Calculated properties

Formula; Theory; Remark; Result
Au(111) on Pb-ended PbTiO3(100) (tetragonal perovskite structure); r2SCAN+rVV10; -; interfacial distance 2.88 Å
Ca(100) (Fm-3m) on a SrO(100) (Fm-3m) substrate; r2SCAN+rVV10 with HSE06 band edges; this method failed a lab check: a barrier's change between two metals on one substrate; "electron injection barrier -0.0334 eV; hole injection barrier 4.81 eV"
P42/mnm IrO2(110) on C2/m In2Si2O7(010); r2SCAN+rVV10; this method failed a lab check: work of separation; W_sep 1.02 J m-2
Fm-3m PbTe(100) on F-43m InSb(100); r2SCAN+rVV10 with HSE06 band edges; -; "valence band step from InSb to PbTe -0.478 eV; conduction band step from InSb to PbTe -0.181 eV"
amorphous HfO2/Mg3Sr interface; r2SCAN with HSE06 band edges; "a learned potential made the glass; doubtful"; hole injection barrier 4.58 eV
BaMg2Bi2(0001) (P-3m1) with a BaHfN2(001) (P4/nmm) overlayer; r2SCAN+rVV10; -; "W_sep 1.22 J m-2; d_min (film–substrate) 2.07 Å; interface dipole Δ -3.00 eV"
Na4OI2(001) (I4/mmm) with a KF(100) (Fm-3m) overlayer; r2SCAN+rVV10; -; "W_sep 0.170 J m-2; d_min (film–substrate) 2.39 Å; interface dipole Δ -1.37 eV"
SrTiO3(110) (Pm-3m)/BaZnF4(110) (Cmc21); r2SCAN+rVV10 with HSE06 band edges; -; "valence band step from BaZnF4 to SrTiO3 1.80 eV; conduction band step from BaZnF4 to SrTiO3 -2.03 eV"